{"formula": "the gas-phase dissociative electron attachment e⁻ + Mo(tBu)F5 → Mo(tBu)F4⁻ + F", "xc": "B2GP-PLYP-D3(BJ)//ωB97X-D3(BJ)", "remark": "not checked against measurements", "thermochemical reaction threshold ΔE(0 K) [eV]": 0.64}
{"formula": "w-AlN:B with B at 20.8% of cation sites", "case": "σ = 0, Al38B10N48 SQS (one configuration), homogeneous P reversal, wurtzite → h-BN-like → inverted wurtzite", "xc": "HSE06 on r²SCAN+rVV10 geometries", "remark": "not checked against measurements", "transition-state energy for polarization switching, relative to the initial polar state [meV per formula unit]": 320.5}
{"formula": "B at the symmetric Σ9 (114)[1-10] tilt GB in Mo (bcc)", "case": "1.19 at/nm² of solute", "xc": "r²SCAN", "remark": "this method missed its lab check", "segregation energy at the most stable site, relative to the most stable site in bulk Mo (negative = bound) [eV]": -3.45}
{"formula": "reaction of HF with SiCl(OSiH3)3 in water to give SiFCl(OSiH3)2 and SiH3(OH)", "case": "1 M in pure H2O, no dissociation, no explicit solvent waters", "xc": "ωB97M-V/C-PCM//B3LYP-D4", "remark": "checked against only a few measurements", "G(products) − G(reactants) at 25 °C [kJ mol⁻¹]": -16.5}
{"formula": "CH3NHCHCH(ads) → CH3NCHCH(ads) + H(ads) on CoSi(100) with mixed Co/Si termination", "xc": "rev-vdW-DF2", "remark": "this method missed its lab check", "energy barrier for the surface reaction from the adsorbed initial state [eV]": 0.78}
{"formula": "ε-Cu3Sn", "sg": "Pmmn", "case": "averaged over orientations, single crystal with fully diffuse surfaces, with the a axis shorter than b", "xc": "RPBE + a Boltzmann size-effect model", "remark": "not checked against measurements; its bulk resistivity comes from a calculation that missed its lab check", "square-wire resistivity at 295 K and 5 nm linewidth [μΩ-cm]": 27.8, "square-wire resistivity at 295 K and 10 nm linewidth [μΩ-cm]": 17.5, "square-wire resistivity at 295 K and 20 nm linewidth [μΩ-cm]": 12.3, "square-wire resistivity at 295 K and 50 nm linewidth [μΩ-cm]": 9.23}
{"formula": "bare Cu(111) slab", "case": "reaction Hf(NO3)4 → HfN4O12* (with its ring open), cell footprint 0.88 nm²", "xc": "rev-vdW-DF2//r²SCAN+rVV10", "remark": "not checked against measurements", "energy change from isolated reactants to adsorbed products, surface annealed [eV]": -2.69}
{"formula": "acetic acid adsorbed on bare α-Al2O3(0001)", "case": "coverage 0.73 per nm², reacted: split into C2H3O2 (on Al) and H (on O), 1 O-H bond opened", "xc": "RPBE-D3//r²SCAN+rVV10", "remark": "other products may be lower", "reactive adsorption energy E_ads vs. gas-phase adsorbate (more negative = stronger binding) [eV]": -2.16}
{"formula": "gas-phase reaction Ti(OEt)4 + H2 → TiH(OEt)3 + EtOH", "xc": "r²SCAN-D4//PBE0-D3(BJ)", "remark": "not checked against measurements", "enthalpy of reaction at 298 K [kJ mol⁻¹]": 150.3}
{"formula": "formation of Al(N(CH3)2)2Cl* and TiCl3* from Al(N(CH3)2)2* and TiCl4* on the Al termination of γ-TiAl(110)", "xc": "harmonic transition-state theory on optB88-vdW//rev-vdW-DF2", "remark": "the same calculation in rev-vdW-DF2 missed its lab check on barriers; the program warned about an electronic state; close to its periodic image, so may depend on the cell's size", "log10(k_rev/s⁻¹) at 300 °C, per site at unit coverages": 10.3}
{"formula": "dissociative electron attachment to gas-phase Cu(PF3) giving Cu⁻ + PF3", "xc": "B2GP-PLYP-D3(BJ)//ωB97X-D3(BJ)", "remark": "not checked against measurements", "thermochemical reaction threshold ΔE(0 K) [eV]": -0.72}
{"formula": "rutile-type TiO2–ZrO2 superlattice with (100) interfaces", "case": "5 + 1 cation layers per period, relaxed at zero stress, P2", "xc": "DD-PBE0 on r²SCAN+rVV10 geometries", "remark": "not checked against measurements; the rutile cell can't hold a distortion that may lower it", "theoretical band gap [eV]": 3.23}
{"formula": "h-BN", "sg": "P6_3/mmc, hexagonal", "case": "boron-site vanadium", "xc": "DD-RSH-CAM", "remark": "less sure for a partly filled d or f shell; this method missed its lab check", "(2+/1+) level relative to the valence band maximum [eV]": 0.32, "(2+/1+) level's depth below the conduction band minimum [eV]": 6.41, "(1+/0) level relative to the valence band maximum [eV]": 2.22, "(1+/0) level's depth below the conduction band minimum [eV]": 4.51, "(0/1-) level relative to the valence band maximum [eV]": 5.39, "(0/1-) level's depth below the conduction band minimum [eV]": 1.34}
{"formula": "otherwise bare amorphous InGaZnO4 slab carrying 0.9 adsorbed HBr per nm²", "case": "simulation cell with a 1.16 nm² cross-section parallel to the surface", "xc": "r²SCAN+rVV10", "remark": "from a provisional projection; one patch of a glass that a learned potential made", "initial-state average ICOHP of the back bonds to O left unbroken, for surface Zn that gains 1 added Br neighbors [eV]": -2.17, "mean ICOHP per intact Zn–O back bond in the modified surface, surface Zn carrying 1 added Br [eV]": -1.75}
{"formula": "α-cristobalite SiO2(101) with 4.9 Q³ silanols/nm²", "case": "Hf atom (in Cl2HHf; bonded to H and 2 Cl, and to 2 O of the surface) of the adsorbed product of the step O-HfCl3* + H2 → O-HfHCl2* + HCl (earlier: HfCl4 binds at O-H and loses Cl as HCl), surface concentration Γ = 0.61 nm⁻²", "xc": "PBEsol ΔSCF on r²SCAN+rVV10 geometries", "remark": "its lab check passed, but had no case like this; its calibration, in a metal, may not carry over; the product may have lower forms; less sure for a transition metal in a compound", "Hf 4f7/2 BE (vs. E_vac of the adsorbate-free surface, one-point calibration to experiment) [eV]": 22.42}
{"formula": "hexagonal 4H-YAlO3", "case": "no external stress", "xc": "LDA", "remark": "not checked against measurements; the 4H hexagonal cell's phonons weren't tested", "E − E_perovskite [meV per formula unit]": 605.8}
{"formula": "one S atom on free-standing graphene with a six-atom hole (one ring) whose 6 rim atoms are replaced by O", "case": "at the transition state for passing through", "xc": "r²SCAN+rVV10", "total spin magnetic moment [Bohr magnetons]": 2}
{"formula": "gas-phase reaction MoCpEt(CO)3 + NH3 → MoEt(NH2)(CO)3 + CpH", "xc": "ωB97M(2)//PBE0-D3(BJ)", "remark": "not checked against measurements; the saddle lies below the separated products; the barrier from the reactants' complex may be much higher", "enthalpy of activation, ΔH‡, at T = 298 K for a single step, with separated reactants as the zero of enthalpy [kJ mol⁻¹]": 200.7}
{"formula": "amorphous form of Ga2O3", "case": "O atom (bonded to 3 Ga; 2.56 Å from the defect) at interstitial H (charge +1; as a hydroxyl; nearest metals Ga at 2.2 Å, Ga at 2.3 Å, Ga at 2.6 Å, Ga at 2.9 Å and Ga at 2.9 Å)", "xc": "LAK on r²SCAN geometries", "remark": "such values missed their lab check; a learned potential made the glass; includes a lasting rearrangement of the glass", "C_Q(¹⁷O) [MHz]": 4.79}
{"formula": "baddeleyite-type HfO2", "case": "hafnium interstitial, total magnetic moment 0 μB for q = +4 and 1 μB for q = +3", "xc": "r²SCAN + one-dimensional multiphonon theory with HSE06 coupling", "remark": "from an extrapolated curve; other routes probably dominate; such values missed their lab check badly, and real capture can be far faster", "direct multiphonon electron capture cross-section at 300 K, charge state +4 [cm²]": 6.6e-19}
{"formula": "reaction Ta(HN(CH3)2)(N(CH3)2)(NH)* → Ta(N(CH3)2)(NH)* + HN(CH3)2* on N-terminated ε-TaN(10-11)", "xc": "harmonic transition-state theory on optB88-vdW//rev-vdW-DF2", "remark": "the same calculation in rev-vdW-DF2 missed its lab check on barriers", "log10(k_f/s⁻¹) at 200 °C": 1.6, "log10(k_f/s⁻¹) at 300 °C": 4.0, "log10(k_f/s⁻¹) at 400 °C": 5.7, "log10(k_rev/s⁻¹) at 300 °C, per site at unit coverages": 1.3}
{"formula": "2H-WS2 (P63/mmc) substitutionally doped with vanadium to 7.7×10²⁰ cm⁻³ (4.17% of the tungsten sites)", "case": "bulk layered material, ordered neutral dopants, lattice constants fixed at pristine r2SCAN+rVV10 values, SOC neglected", "xc": "LAK on r²SCAN+rVV10 geometries", "remark": "not checked against measurements", "Fermi level position below the valence band maximum [eV]": 0.402, "Fermi level position below the conduction band minimum [eV]": 1.534}
{"formula": "gaseous Zr(MeCp)(OMe)", "case": "name: methoxo(methylcyclopentadienyl)zirconium", "xc": "binary-encounter-Bethe (BEB) theory on Hartree-Fock orbitals with an ωB97M-V threshold", "remark": "not checked against measurements; Hartree-Fock's electronic state may differ from DFT's", "50 eV total electron ionisation (EI) cross-section [Å²]": 22.1, "70 eV total electron ionisation (EI) cross-section [Å²]": 23.2, "100 eV total electron ionisation (EI) cross-section [Å²]": 22.4, "200 eV total electron ionisation (EI) cross-section [Å²]": 17.7, "500 eV total electron ionisation (EI) cross-section [Å²]": 10.4, "1000 eV total electron ionisation (EI) cross-section [Å²]": 6.30}
{"formula": "the reaction N2H4* → 2 NH2* on Rh(111) precovered with 4.0 NH per nm²", "case": "1.01 nm² cell", "xc": "rev-vdW-DF2", "remark": "this method missed its lab check on clean surfaces' barriers", "energy barrier for the surface reaction from the adsorbed initial state [eV]": 0.43, "E_TS − E(separately adsorbed products) [eV]": 1.61, "E_TS(covered) − E_TS(clean), both relative to the gas phase [eV]": 0.40}